A Si atom (bonded to 1 H at 1.46 Å and 3 O at 1.60 to 1.63 Å; 4.8 Å into the amorphous SiO2 from the interface) in a stack of SiO2 on (111) silicon was studied in hybrid DFT (HSE06) (remark: one small model of the interface), where its net charge on Si from ground-state IAO population analysis equals 1.57 e.